Compound, Case, Method, Remark, Result
hydroxyl-terminated α-Al₂O₃(0001) at a bridging OH coverage of 15.3 nm⁻², "C atom (in C6H17HfN2O; bonded to 2 H, N and C; one of 2 alike) of the adsorbed product of the step O-Hf(NEtMe)3* + H2O → O-Hf(NEtMe)2(OH)* + HNEtMe (earlier: Hf(NEtMe)4 binds at O-H and loses NEtMe as HNEtMe), 0.73 nm⁻² coverage", HSE06 ΔSCF on r2SCAN+rVV10 geometries, not checked against measurements; the product may have lower forms, "core-level C 1s binding-energy shift (relative to C bonded to 2 H, N and C in gaseous Hf(NEtMe)4) -1.36 eV"
bare RuAl (110) substrate, "C atom (in C2H6N; bonded to 3 H and N) of reacted Sn(NMe2)4 (split into C6H18N3Sn (on Al and Ru) and C2H6N (on Al and Ru)), 1.00 nm⁻² coverage", r2SCAN ΔSCF on r2SCAN+rVV10 geometries, not checked against measurements; other products may be lower, "core-level C 1s binding-energy shift (relative to C bonded to 3 H and N in gaseous Sn(NMe2)4, after adding the adsorbate-free surface's work function) -1.09 eV; initial-state part of the C 1s shift (relative to C bonded to 3 H and N in gaseous Sn(NMe2)4, after adding the adsorbate-free surface's work function) 1.15 eV; final-state (screening) part of the C 1s shift (relative to C bonded to 3 H and N in gaseous Sn(NMe2)4, after adding the adsorbate-free surface's work function) -2.24 eV"
(101)-oriented α-cristobalite SiO₂ with a single-silanol surface concentration of 4.9 × 10¹⁴ cm⁻², "C atom (in C6H14NSi; bonded to 3 H and Si; one of 2 alike) of the adsorbed product of the step O-H* + SiMe3(NC4H8) → O-SiMe2(NC4H8)* + CH4, 0.61 nm⁻² coverage", PBEsol ΔSCF on r2SCAN+rVV10 geometries, not checked against measurements; the product may have lower forms, core-level C 1s binding-energy shift (relative to C bonded to 3 H and Si in gaseous SiMe3(NC4H8)) 0.27 eV
pristine Rh(111), "C atom (bonded to 3 H and Al, and to Rh of the surface; one of 2 alike) of intact adsorbed AlHMe2, 1.01 nm⁻² coverage", PBEsol ΔSCF on r2SCAN+rVV10 geometries, "not checked against measurements; at best metastable, as a reacted form is lower", "core-level C 1s binding-energy shift (relative to C bonded to 3 H and Al in gaseous AlHMe2, after adding the adsorbate-free surface's work function) -0.77 eV"
pristine W(110), "C atom (in C4H4; bonded to H and 2 C, and to W of the surface) of reacted thiophene (split into C4H4 (on W) and S (on W)), 0.88 nm⁻² coverage", r2SCAN ΔSCF on r2SCAN+rVV10 geometries, not checked against measurements; other products may be lower, "core-level C 1s binding-energy shift (relative to C bonded to H and 2 C in gaseous thiophene, after adding the adsorbate-free surface's work function) -1.47 eV; initial-state part of the C 1s shift (relative to C bonded to H and 2 C in gaseous thiophene, after adding the adsorbate-free surface's work function) 1.63 eV; final-state (screening) part of the C 1s shift (relative to C bonded to H and 2 C in gaseous thiophene, after adding the adsorbate-free surface's work function) -3.10 eV"
bare Co(0001), "C atom (in CO; bonded to O, and to 3 Co of the surface) of reacted Mo(CO)6 (split into C5MoO5 (on Co) and CO (on Co)), coverage 1.19 per nm²", RPBE ΔSCF on r2SCAN+rVV10 geometries, not checked against measurements; other products may be lower, "core-level C 1s binding-energy shift (relative to C bonded to O and Mo in gaseous hexacarbonylmolybdenum, after adding the adsorbate-free surface's work function) -3.16 eV"
"(2×1)-reconstructed Si(100) surface with one Si–NH₂ and one Si–H per dimer, all Si–NH₂ on the same side of the row", "C atom (in C9H24HfN3; bonded to 3 H and C; one of 3 alike) of the adsorbed product of the step N-H* + Hf(NEtMe)4 → N-Hf(NEtMe)3* + HNEtMe, 0.85 nm⁻² coverage", r2SCAN ΔSCF on r2SCAN+rVV10 geometries, not checked against measurements; the product may have lower forms, core-level C 1s binding-energy shift (relative to C bonded to 3 H and C in gaseous Hf(NEtMe)4) -1.00 eV; initial-state part of the C 1s shift (relative to C bonded to 3 H and C in gaseous Hf(NEtMe)4) 0.07 eV; final-state (screening) part of the C 1s shift (relative to C bonded to 3 H and C in gaseous Hf(NEtMe)4) -1.07 eV
pristine Ir(111), "C atom (bonded to 2 H and 2 C) of intact adsorbed EtCOOH, 0.98 nm⁻² coverage", RPBE ΔSCF on r2SCAN+rVV10 geometries, "not checked against measurements; the hole is probably overscreened in this small cell; a charge-transfer final state, so the main line may lie higher", "core-level C 1s binding-energy shift (relative to C bonded to 2 H and 2 C in gaseous EtCOOH, after adding the adsorbate-free surface's work function) -0.29 eV"
pristine Al(111), "C atom (in C8H10O2Ru; bonded to 2 H, C and Ru; one of 2 alike) of the adsorbed product of the step Ru(dmbd)(CO)3 → Ru(dmbd)(CO)2* + CO* (dmbd = 2,3-dimethylbutadiene), 0.91 nm⁻² coverage", RPBE ΔSCF on r2SCAN+rVV10 geometries, not checked against measurements; the product may have lower forms, "core-level C 1s binding-energy shift (relative to C bonded to 2 H, C and Ru in gaseous Ru(dmbd)(CO)3, after adding the adsorbate-free surface's work function) -1.59 eV"
bare Cu(111), "C atom (in C6H15InN; bonded to 2 H, C and In) of reacted (3-dimethylaminopropyl)dimethylindium (split into C6H15InN (on Cu) and CH3 (on Cu)), coverage 1.14 per nm²", PBEsol ΔSCF on r2SCAN+rVV10 geometries, not checked against measurements; other products may be lower, "core-level C 1s binding-energy shift (relative to C bonded to 2 H, C and In in gaseous InMe2(dmp), after adding the adsorbate-free surface's work function) -0.30 eV"
"Mo(110)-(2×1)-O (θ = 1/2, 3-fold hollow sites)", "C atom (in C4H10AlO; bonded to 3 H and C; one of 2 alike) of reacted AlMe2(OiPr) (split into C4H10AlO (on Mo and O) and CH3 (on Mo)), 0.89 nm⁻² coverage", RPBE ΔSCF on r2SCAN+rVV10 geometries, not checked against measurements; other products may be lower; the hole is probably overscreened in this small cell, "core-level C 1s binding-energy shift (relative to C bonded to 3 H and C in gaseous AlMe2(OiPr), after adding the adsorbate-free surface's work function) -0.11 eV"
bare (0001) face of beta-Si₃N₄, "C atom (bonded to 3 H and N; one of 8 alike) of intact adsorbed Hf(NMe2)4, 0.67 nm⁻² coverage", PBEsol ΔSCF on r2SCAN+rVV10 geometries, "not checked against measurements; the surface is metastable, as it has a lower form; partly dissociated, with a bond stretched by over 18%", core-level C 1s binding-energy shift (relative to C bonded to 3 H and N in gaseous Hf(NMe2)4) 0.40 eV
Ru(0001) with a quarter monolayer of atomic oxygen adsorbed at hcp hollows in a (2×2) arrangement, "C atom (in C2H6N; bonded to 3 H and N; C-N 1.46 Å) of the adsorbed product of the step Hf(NMe2)4 → Hf(NMe2)3* + NMe2*, 0.99 nm⁻² coverage", PBEsol ΔSCF on r2SCAN+rVV10 geometries, not checked against measurements; the product may have lower forms, "core-level C 1s binding-energy shift (relative to C bonded to 3 H and N in gaseous Hf(NMe2)4, after adding the adsorbate-free surface's work function) -0.39 eV"
hydroxyl-covered wurtzite-type ZnO(0001) bearing 5.6 bridge-bonded OH groups per square nanometer, "C atom (in C2H5O3Zn; bonded to 2 H, C and Zn) of the adsorbed product of the step O-ZnEt* + O3 → O-Zn(CH2CH2-OOOH)* (earlier: ZnEt2 binds at O-H and loses Et as C2H6), 0.92 nm⁻² coverage", HSE06 ΔSCF on r2SCAN+rVV10 geometries, not checked against measurements; the slab has an unscreened polarization field; the product may have lower forms, "core-level C 1s binding-energy shift (relative to C bonded to 2 H, C and Zn in gaseous ZnEt2) -2.09 eV"
bare monoclinic-phase HfO₂ (1̄11) substrate, "C atom (bonded to 2 H, C and Ga; C-C 1.53 Å, C-Ga 1.98 Å) of intact adsorbed GaEt3, 0.76 nm⁻² coverage", r2SCAN ΔSCF on r2SCAN+rVV10 geometries, not checked against measurements, "core-level C 1s binding-energy shift (relative to C bonded to 2 H, C and Ga in gaseous GaEt3) -1.14 eV; initial-state part of the C 1s shift (relative to C bonded to 2 H, C and Ga in gaseous GaEt3) -0.16 eV; final-state (screening) part of the C 1s shift (relative to C bonded to 2 H, C and Ga in gaseous GaEt3) -0.98 eV"
"bare NiSi (010) substrate (Pnma axes, b < a, c)", "C atom (in C4F5; bonded to 2 F and C) of reacted hexafluorobutadiene (split into C4F5 (on Ni and Si) and F (on Si)), 0.89 nm⁻² coverage", r2SCAN ΔSCF on r2SCAN+rVV10 geometries, "not checked against measurements; the thin slab distorts; the surface is metastable, as it has a lower form; other products may be lower", "core-level C 1s binding-energy shift (relative to C bonded to 2 F and C in gaseous C4F6, after adding the adsorbate-free surface's work function) -4.03 eV; initial-state part of the C 1s shift (relative to C bonded to 2 F and C in gaseous C4F6, after adding the adsorbate-free surface's work function) -1.12 eV; final-state (screening) part of the C 1s shift (relative to C bonded to 2 F and C in gaseous C4F6, after adding the adsorbate-free surface's work function) -2.91 eV"
bare GaN (101̄0) substrate, "C atom (in CH3O; bonded to 3 H and O) of reacted MeOH (split into CH3O (on Ga) and H (on N)), 1.01 nm⁻² coverage", r2SCAN ΔSCF on r2SCAN+rVV10 geometries, not checked against measurements; other products may be lower, core-level C 1s binding-energy shift (relative to C bonded to 3 H and O in gaseous MeOH) -2.25 eV; initial-state part of the C 1s shift (relative to C bonded to 3 H and O in gaseous MeOH) -0.54 eV; final-state (screening) part of the C 1s shift (relative to C bonded to 3 H and O in gaseous MeOH) -1.71 eV
SiO₂ on the (0001) and (000-1) surfaces of 4H-SiC, C atom (bonded to 1 C at 1.66 Å and 3 Si at 1.92 to 1.93 Å; bonded to the added C; 5.8 Å into the 4H-SiC from the interface at the C face (000-1) of 4H-SiC) at C on Si's site (charge 0; 6.4 Å into the 4H-SiC from the interface at the C face (000-1) of 4H-SiC) in a stack, PBEsol ΔSCF on HSE06 geometries, atoms' shifts narrowly missed their lab check; one small model of the interface, core-level C 1s binding-energy shift (relative to the same atom without the defect) 0.64 eV; initial-state part of the C 1s shift (relative to the same atom without the defect) 0.76 eV; final-state (screening) part of the C 1s shift (relative to the same atom without the defect) -0.12 eV